Simulation summary

O vacancy decorated with 2 H atoms near the amorphous Al2O3/amorphous SiO2 interface, within non-crystalline Al2O3, 2.1 Å from interface no. 1 | DFT-r2SCAN (remark: one site in one model; an unsure charge correction; a lower structure may be missing; not checked against measurements) | binding energy relative to 2 separated H interstitials 2.1 Å deep in amorphous Al2O3 (positive for binding), with the Fermi level at the a-Al2O3 midgap 1.33 eV